Simulation summary

When Zr$_3$NiIrCuAl$_3$ in P$\bar{6}$ is calculated with r²SCAN, the bulk elastic modulus is 149 GPa.
We ran r2SCAN+U on Rb$_2$PuO$_2$Br$_4$ in C2/m and found that its energy above the ground-state hull is 103 meV per atom and its theoretical density is 4.47 g/cm³.
We ran r²SCAN on YCmO4 in R-3m and found that its ε″ (interband, 0.5 eV) is 9.7, its ε″ (interband, 0.75 eV) is 8.3, its ε″ (interband, 1 eV) is 8.1, its ε″ (interband, 1.25 eV) is 6.5, its ε″ (interband, 1.5 eV) is 5.7 and its ε″ (interband, 2 eV) is 6.8.
We ran r²SCAN on PdAu$_6$Zn$_2$ in C2/m and found that its ε″ (interband, 3 eV) is 7.8 and its ε″ (interband, 5 eV) is 5.1.
When Fe$_4$Pt$_5$Au in P4/mmm is calculated with r²SCAN, the ħω_p (intraband, unscreened) is 6.52 eV, the minimum unscreened plasma energy over polarizations is 5.42 eV, the plasmonic quality factor −ε$_1$/ε$_2$ at 633 nm is 0.07, the α$_s$ (opaque sample) is 35 %, the T$_{vis}$ of a 10 nm film is 17 % and the bandwidth of hyperbolic dispersion is 0.00 eV.
When Li3V(HPO4)(PO4)(OH) in C2/m is calculated with HSE, the max abs(m) in V atomic spheres is 1.56 μ_B.
When La$_2$Au$_4$InSi$_3$ in P$\bar{4}$m2 is calculated with r²SCAN, the absolute value of eQV_zz/h at the indium nucleus is 237 MHz and the highest pure quadrupole resonance frequency of indium is 39.5 MHz.
When Ba$_2$AgIn in P4/mmm is calculated with r²SCAN, the wavelength of the dip in reflectivity is 550 nm and the reflectance at the dip is 41 %.
We ran r²SCAN on BaAg(SO$_4$)$_2$ in P$\bar{1}$ and found that its single-crystal elastic constant C45 is 1.7 GPa, its single-crystal elastic constant C46 is -2.4 GPa and its single-crystal elastic constant C56 is -10.5 GPa.
When NaZn$_2$BO$_4$ in I$\bar{4}$2m is calculated with r²SCAN, the mean atomic volume is 10 Å3/atom.
When Ca2YGa8 in Immm is calculated with r²SCAN, the mean atomic volume is 21 Å3/atom.
When La$_3$Fe$_4$Si$_4$ in I$\bar{4}$3m is calculated with r²SCAN, the principal component of the electric field gradient at the silicon site is -2.74 ×10²¹ V/m² and the (V$_{xx}$ − V$_{yy}$)/V$_{zz}$ at the Si site is 0.00.